DFT (r2SCAN) gives GaIn4PAs4 (Cm) a volume of 26.7 Å³/atom.
hybrid DFT (HSE06) gives a neutral Te vacancy (site 2 of 2) in Ge6SSe3Te2 (P3m1) (36-atom cell) a theoretical gap between filled and empty levels of 0.000 eV.
DFT-LDA predicts that a sheet of HfSnS2Te2 (P2/m) (1 layer) has a density of states within about 0.2 eV of the Fermi level of 0.142 states/eV per atom.
HSE12s gives the (100) surface plane of TiNaK2OF5 (I4mm) (5.9 Å thin film) (remark: doubtful: it includes the strain energy of another functional's geometry) a surface energy of 0.39 J/m2.
SevenNet-0 (machine-learned potential) predicts that Pt2Ta (Pnma) has a lowest optical phonon at the zone centre (negative if imaginary) of 36.69 cm⁻¹.
hybrid DFT (HSE06) gives the (10-11) surface plane of Ir6Nb7 (R-3m) (4.5 Å thin film) a density of states within about 0.2 eV of the Fermi level of 0.912 states/eV per atom.
HSE12s gives a substitutional Bi impurity at the Si site (BiSi) in HfCo2Si2 (I4/mmm) (on 1 of 10 sublattice sites) a density of states within about 0.4 eV of the Fermi level of 0.285 states/eV per atom.
DFT (PBEsol) predicts that the (001) surface plane of NiPt5Fe6 (Immm) (11.2 Å thin film) has a work function of 5.04 eV.
BEEF-vdW gives ordered Ba0.5Ca0.5As (P-6m2) a bulk modulus of 37 GPa.
DFT (r2SCAN) predicts that a neutral Al vacancy in V2AlN (P63/mmc) (32-atom cell) has a mean outward shift of the defect site's first shell of neighbours of 0.000 Å and a largest shift of a host atom of 0.042 Å.
DFT (r2SCAN) gives P substituting for C (site 1 of 6) in Hf2Mo2C3Si (P3m1) (16.7% P) a lattice constant a of 3.225 Å, a lattice constant c of 23.64 Å, a mean distance from the doped site to its 6 nearest neighbours of 2.640 Å and a change in volume per atom of 5.222 %.
optB88-vdW gives the (10-10) surface of CaAu2In (P63/mmc) (12.2 Å film) (remark: doubtful: it includes the strain energy of another functional's geometry) a surface energy of 1.11 J/m2.
PBEsol+SOC gives the (10-11) surface of Ce2O2S (P-3m1) (12.1 Å film) a density of states within about 0.2 eV of the Fermi level of 2.311 states/eV per atom, a largest spin moment on one atom of 0.914 μB and a largest orbital moment on one atom, in size of 0.827 μB.
WC gives a substitutional Y impurity at the Ca site (YCa) in AgPd3Ca2 (R-3m) (dopant: Y, 25%) a density of states within about 0.4 eV of the Fermi level of 0.430 states/eV per atom.
r²SCAN+D4 gives the (100) surface plane of Zn2CdS3 (Imm2) (9.7 Å thin film) an electron affinity of 3.71 eV.
r²SCAN+rVV10 predicts that a substitutional Li impurity at the Si site (LiSi) in indium disilicate (In2Si2O7) (Fd-3m) (on 1 of 8 sublattice sites) has a net spin moment of the cell of 3 μB and a largest spin moment on one atom of 0.245 μB.